Crystal; Symmetry; Functional; Calculated VBM–CBM gap [eV]
Sc₂Pt₂Al₃Ge; Cm; DFT (r2SCAN); 0.00